Calculated properties

a shorted capacitor of wurtzite Al0.67Sc0.33N (0001) between Mo(110) electrodes, 8 cation planes thick, ordered alloy with zigzag chains of the rarer cation, bcc Mo strained to fit the film, single domain, with 1/3 F added for each outermost cation at its top interface, polarized away from the top interface, planes counted from the interface that the polarization points away from by r²SCAN+rVV10 (remark: not checked against measurements; an interface reacted) → DOS at the Fermi level in cation layer 1 0.045 per eV per cation, DOS at the Fermi level in cation layer 2 0.0025 per eV per cation, DOS at the Fermi level in cation layer 3 0.00044 per eV per cation, DOS at the Fermi level in cation layer 4 7.4e-05 per eV per cation, DOS at the Fermi level in cation layer 5 0.00026 per eV per cation, DOS at the Fermi level in cation layer 6 0.0013 per eV per cation
polar Pca2_1 Hf0.5Zr0.5O2(001) slab between the O faces of two RuO2(100) electrodes shorted together, 8 cation planes thick, ordered alloy, rutile RuO2 strained to fit the film, abrupt single-domain model, polarization counted from cubic fluorite, with 1 O removed for each outermost cation at its top interface, polarized away from the top interface, planes counted from the interface that the polarization points away from by r²SCAN+rVV10 (remark: not checked against measurements; an electrode reconstructed) → DOS at the Fermi level in cation layer 1 0.030 per eV per cation, DOS at the Fermi level in cation layer 2 0.0016 per eV per cation, DOS at the Fermi level in cation layer 3 0.00011 per eV per cation, DOS at the Fermi level in cation layer 4 8.8e-06 per eV per cation, DOS at the Fermi level in cation layer 5 1e-05 per eV per cation, DOS at the Fermi level in cation layer 6 0.00014 per eV per cation
(001)-oriented tetragonal P4mm PbTiO3 sandwiched between SrO-terminated SrRuO3(001) (bottom) and Al(001) (top), with the electrodes shorted, 17 cation planes thick, ending in TiO2, cubic perovskite SrRuO3 and fcc Al strained to fit the film, abrupt single-domain model, polarized away from the top interface, reached by spontaneous reversal from the opposite polarity, planes counted from the interface that the polarization points away from by r²SCAN+rVV10 (remark: not checked against measurements; an electrode reconstructed) → DOS at the Fermi level in cation layer 1 0.44 per eV per cation, DOS at the Fermi level in cation layer 2 0.0080 per eV per cation, DOS at the Fermi level in cation layer 3 0.39 per eV per cation, DOS at the Fermi level in cation layer 4 0.0035 per eV per cation, DOS at the Fermi level in cation layer 5 0.30 per eV per cation, DOS at the Fermi level in cation layer 6 0.0027 per eV per cation
zero-bias MIM junction of FE HfO2(001) (Pca2_1) with Mo(110) on both sides, 8 cation planes thick, bcc Mo strained to fit the film, abrupt single-domain model, polarization counted from cubic fluorite, with 1 O added for each outermost cation at its top interface, polarized away from the top interface, planes counted from the interface that the polarization points away from by r²SCAN+rVV10 (remark: not checked against measurements) → DOS at the Fermi level in cation layer 1 0.030 per eV per cation, DOS at the Fermi level in cation layer 2 0.0014 per eV per cation, DOS at the Fermi level in cation layer 3 9.8e-05 per eV per cation, DOS at the Fermi level in cation layer 4 8.6e-06 per eV per cation, DOS at the Fermi level in cation layer 5 3.5e-05 per eV per cation, DOS at the Fermi level in cation layer 6 0.00052 per eV per cation
a shorted capacitor of polar (Pca21) ZrO2 (111) between Ru(0001) electrodes, 6 cation planes thick, hcp Ru strained to fit the film, abrupt single-domain model, polarization counted from cubic fluorite, with 1/2 O added for each outermost cation at its top interface, polarized toward the top interface, planes counted from the interface that the polarization points away from by r²SCAN+rVV10 (remark: not checked against measurements) → DOS at the Fermi level in cation layer 1 0.077 per eV per cation, DOS at the Fermi level in cation layer 2 0.0041 per eV per cation, DOS at the Fermi level in cation layer 3 0.00020 per eV per cation, DOS at the Fermi level in cation layer 4 5.5e-05 per eV per cation, DOS at the Fermi level in cation layer 5 0.0010 per eV per cation, DOS at the Fermi level in cation layer 6 0.027 per eV per cation
short-circuited Pd(001)/wurtzite Al0.67Sc0.33N(0001)/Pd(001) capacitor, single-domain ordered alloy film of 8 cation planes, less abundant cation in zigzag chains, atomically sharp contacts to fcc palladium strained to the film, first plane at the interface P points away from by r²SCAN+rVV10 (remark: not checked against measurements; the electrode is strained by up to 6.7%; an electrode reconstructed) → DOS at the Fermi level in cation layer 1 0.032 per eV per cation, DOS at the Fermi level in cation layer 2 0.0079 per eV per cation, DOS at the Fermi level in cation layer 3 0.00076 per eV per cation, DOS at the Fermi level in cation layer 4 0.00021 per eV per cation, DOS at the Fermi level in cation layer 5 0.00029 per eV per cation, DOS at the Fermi level in cation layer 6 0.0011 per eV per cation
short-circuited Rh(111)/Hf0.5Zr0.5O2(111)/Rh(111) capacitor with the film in the ferroelectric Pca2_1 phase, 6 cation planes thick, ordered alloy, fcc Rh strained to fit the film, abrupt single-domain model, polarization counted from cubic fluorite, with 1/2 O removed and 1/2 N added for each outermost cation at its top interface, polarized toward the top interface, planes counted from the interface that the polarization points away from by r²SCAN+rVV10 (remark: not checked against measurements) → DOS at the Fermi level in cation layer 1 0.049 per eV per cation, DOS at the Fermi level in cation layer 2 0.0030 per eV per cation, DOS at the Fermi level in cation layer 3 0.00015 per eV per cation, DOS at the Fermi level in cation layer 4 0.00020 per eV per cation, DOS at the Fermi level in cation layer 5 0.0038 per eV per cation, DOS at the Fermi level in cation layer 6 0.081 per eV per cation
a shorted capacitor of tetragonal (P4mm) PbZr0.5Ti0.5O3 (001) between O-ended IrO2(101) electrodes, 11 cation planes thick, ending in PbO, ordered alloy, rutile IrO2 strained to fit the film, single domain, planes counted from the interface that the polarization points away from by r²SCAN+rVV10 (remark: not checked against measurements; the electrode is strained by up to 5.9%; an interface reacted) → DOS at the Fermi level in cation layer 1 0.20 per eV per cation, DOS at the Fermi level in cation layer 2 0.016 per eV per cation, DOS at the Fermi level in cation layer 3 0.0037 per eV per cation, DOS at the Fermi level in cation layer 4 0.00049 per eV per cation, DOS at the Fermi level in cation layer 5 0.00013 per eV per cation, DOS at the Fermi level in cation layer 6 2.6e-05 per eV per cation
a shorted capacitor of polar (Pca21) Hf0.5Zr0.5O2 (001) between Ti-ended TiN(111) electrodes, 8 cation planes thick, ordered alloy, rock-salt TiN strained to fit the film, single domain, polarization counted from cubic fluorite, with Si in place of all the outermost cations at its top interface, polarized toward the top interface, planes counted from the interface that the polarization points away from by r²SCAN+rVV10 (remark: not checked against measurements; an interface reacted) → DOS at the Fermi level in cation layer 1 0.21 per eV per cation, DOS at the Fermi level in cation layer 2 0.013 per eV per cation, DOS at the Fermi level in cation layer 3 0.0019 per eV per cation, DOS at the Fermi level in cation layer 4 0.00027 per eV per cation, DOS at the Fermi level in cation layer 5 0.00063 per eV per cation, DOS at the Fermi level in cation layer 6 0.0043 per eV per cation
a shorted capacitor of polar (Pca21) Hf0.5Zr0.5O2 (001) between W(110) electrodes, 8 cation planes thick, ordered alloy, bcc W strained to fit the film, abrupt single-domain model, polarization counted from cubic fluorite, with Hf in place of all the outermost cations at its top interface, polarized toward the top interface, planes counted from the interface that the polarization points away from by r²SCAN+rVV10 (remark: not checked against measurements) → DOS at the Fermi level in cation layer 1 0.10 per eV per cation, DOS at the Fermi level in cation layer 2 0.0053 per eV per cation, DOS at the Fermi level in cation layer 3 0.00028 per eV per cation, DOS at the Fermi level in cation layer 4 2.4e-05 per eV per cation, DOS at the Fermi level in cation layer 5 5.4e-05 per eV per cation, DOS at the Fermi level in cation layer 6 0.00066 per eV per cation
a shorted capacitor of polar (Pca21) ZrO2 (001) between Au(111) electrodes, 8 cation planes thick, fcc Au strained to fit the film, abrupt single-domain model, polarization counted from cubic fluorite, planes counted from the interface that the polarization points away from by r²SCAN+rVV10 (remark: not checked against measurements; an electrode reconstructed) → DOS at the Fermi level in cation layer 1 0.0078 per eV per cation, DOS at the Fermi level in cation layer 2 0.00058 per eV per cation, DOS at the Fermi level in cation layer 3 4e-05 per eV per cation, DOS at the Fermi level in cation layer 4 5.6e-06 per eV per cation, DOS at the Fermi level in cation layer 5 2.4e-05 per eV per cation, DOS at the Fermi level in cation layer 6 0.00026 per eV per cation
(100) slab of the tetragonal P42/nmc polymorph of HfO2 between short-circuited Pt(110) capacitor plates, 8 cation planes thick, clamped to the polar phase's lattice, pseudocubic indices, fourfold axis in the plane along the polar phase's long axis, fcc Pt strained to fit the film, abrupt single-domain model, planes counted from an interface, mean of both sides by r²SCAN+rVV10 (remark: not checked against measurements; the electrode is strained by up to 6.2%; the film didn't stay uniform, so its phase and any polarization are only the starting ones; an electrode reconstructed) → DOS at the Fermi level in cation layer 1 0.044 per eV per cation, DOS at the Fermi level in cation layer 2 0.00295 per eV per cation, DOS at the Fermi level in cation layer 3 0.00028 per eV per cation, DOS at the Fermi level in cation layer 4 2.6e-05 per eV per cation
short-circuited Pt(111)/wurtzite Al0.67Sc0.33N(0001)/Pt(111) capacitor, 8 cation planes thick, ordered alloy with zigzag chains of the rarer cation, fcc Pt strained to fit the film, abrupt single-domain model, with 1 N removed and 1 O added for each outermost cation at its top interface, polarized away from the top interface, planes counted from the interface that the polarization points away from by r²SCAN+rVV10 (remark: not checked against measurements) → DOS at the Fermi level in cation layer 1 0.018 per eV per cation, DOS at the Fermi level in cation layer 2 0.0015 per eV per cation, DOS at the Fermi level in cation layer 3 0.00026 per eV per cation, DOS at the Fermi level in cation layer 4 5.2e-05 per eV per cation, DOS at the Fermi level in cation layer 5 0.00031 per eV per cation, DOS at the Fermi level in cation layer 6 0.00071 per eV per cation
a shorted capacitor of polar (Pca21) ZrO2 (001) between Mo(110) electrodes, 8 cation planes thick, bcc Mo strained to fit the film, abrupt single-domain model, polarization counted from cubic fluorite, with 1/2 O added for each outermost cation at its top interface, polarized away from the top interface, planes counted from the interface that the polarization points away from by r²SCAN+rVV10 (remark: not checked against measurements) → DOS at the Fermi level in cation layer 1 0.052 per eV per cation, DOS at the Fermi level in cation layer 2 0.0033 per eV per cation, DOS at the Fermi level in cation layer 3 0.00020 per eV per cation, DOS at the Fermi level in cation layer 4 2e-05 per eV per cation, DOS at the Fermi level in cation layer 5 5e-05 per eV per cation, DOS at the Fermi level in cation layer 6 0.00067 per eV per cation
short-circuited Pt(001)/PbZr0.5Ti0.5O3(001)/Pt(001) capacitor with a tetragonal P4mm film, 16 cation planes thick, ending in (Zr,Ti)O2 below and PbO above, ordered alloy, fcc Pt strained to fit the film, abrupt single-domain model, polarized toward the top interface, planes counted from the interface that the polarization points away from by r²SCAN+rVV10 (remark: not checked against measurements) → DOS at the Fermi level in cation layer 1 0.031 per eV per cation, DOS at the Fermi level in cation layer 2 0.0027 per eV per cation, DOS at the Fermi level in cation layer 3 0.00070 per eV per cation, DOS at the Fermi level in cation layer 4 4.3e-05 per eV per cation, DOS at the Fermi level in cation layer 5 1.4e-05 per eV per cation, DOS at the Fermi level in cation layer 6 1.3e-06 per eV per cation
shorted VN/KNbO3/VN ferroelectric capacitor (tetragonal P4mm film, all layers (001)-oriented), 16 cation planes thick, ending in NbO2 below and KO above, rock-salt VN strained to fit the film, started as one domain, polarized toward the top interface, polarity named as it started, planes counted from the interface that the polarization points away from by r²SCAN+rVV10 (remark: not checked against measurements; the film split into two opposed domains, so its polarization and field are only means) → DOS at the Fermi level in cation layer 1 0.17 per eV per cation, DOS at the Fermi level in cation layer 2 0.0039 per eV per cation, DOS at the Fermi level in cation layer 3 0.55 per eV per cation, DOS at the Fermi level in cation layer 4 0.0074 per eV per cation, DOS at the Fermi level in cation layer 5 0.62 per eV per cation, DOS at the Fermi level in cation layer 6 0.010 per eV per cation
zero-bias MIM junction of FE Hf0.5Zr0.5O2(001) (Pca2_1) with Mo(110) on both sides, 8 cation planes thick, ordered alloy, bcc Mo strained to fit the film, abrupt single-domain model, polarization counted from cubic fluorite, with Sr in place of all the outermost cations and 1 O removed for each outermost cation at its top interface, polarized toward the top interface, planes counted from the interface that the polarization points away from by r²SCAN+rVV10 (remark: not checked against measurements; the film became distorted at an interface) → DOS at the Fermi level in cation layer 1 0.081 per eV per cation, DOS at the Fermi level in cation layer 2 0.0041 per eV per cation, DOS at the Fermi level in cation layer 3 0.00021 per eV per cation, DOS at the Fermi level in cation layer 4 1.8e-05 per eV per cation, DOS at the Fermi level in cation layer 5 3.3e-05 per eV per cation, DOS at the Fermi level in cation layer 6 0.00028 per eV per cation
wurtzite Al0.67Sc0.33N(0001) sandwiched between short-circuited Ru(0001) electrodes, 8 cation planes thick, ordered alloy with zigzag chains of the rarer cation, hcp Ru strained to fit the film, abrupt single-domain model, with 1/3 N added for each outermost cation at its top interface, polarized toward the top interface, planes counted from the interface that the polarization points away from by r²SCAN+rVV10 (remark: not checked against measurements) → DOS at the Fermi level in cation layer 1 0.025 per eV per cation, DOS at the Fermi level in cation layer 2 0.0026 per eV per cation, DOS at the Fermi level in cation layer 3 0.00032 per eV per cation, DOS at the Fermi level in cation layer 4 5.6e-05 per eV per cation, DOS at the Fermi level in cation layer 5 0.00011 per eV per cation, DOS at the Fermi level in cation layer 6 0.00056 per eV per cation
polar Pca2_1 Hf0.5Zr0.5O2(001) slab between the Ta faces of two TaN(111) electrodes shorted together, 8 cation planes thick, ordered alloy, rock-salt TaN strained to fit the film, abrupt single-domain model, polarization counted from cubic fluorite, with 1/2 F added for each outermost cation at its top interface, polarized away from the top interface, planes counted from the interface that the polarization points away from by r²SCAN+rVV10 (remark: not checked against measurements; an electrode reconstructed) → DOS at the Fermi level in cation layer 1 0.035 per eV per cation, DOS at the Fermi level in cation layer 2 0.0014 per eV per cation, DOS at the Fermi level in cation layer 3 0.00011 per eV per cation, DOS at the Fermi level in cation layer 4 1.3e-05 per eV per cation, DOS at the Fermi level in cation layer 5 4.4e-05 per eV per cation, DOS at the Fermi level in cation layer 6 0.00064 per eV per cation
a shorted capacitor of tetragonal (P4mm) BaTiO3 (001) on SrO-ended SrRuO3(001) and under Pd(001), 17 cation planes thick, ending in TiO2, cubic perovskite SrRuO3 and fcc Pd strained to fit the film, abrupt single-domain model, polarized away from the top interface, reached by spontaneous reversal from the opposite polarity, planes counted from the interface that the polarization points away from by r²SCAN+rVV10 (remark: not checked against measurements) → DOS at the Fermi level in cation layer 1 0.10 per eV per cation, DOS at the Fermi level in cation layer 2 0.011 per eV per cation, DOS at the Fermi level in cation layer 3 0.0073 per eV per cation, DOS at the Fermi level in cation layer 4 0.00025 per eV per cation, DOS at the Fermi level in cation layer 5 0.00034 per eV per cation, DOS at the Fermi level in cation layer 6 5.7e-06 per eV per cation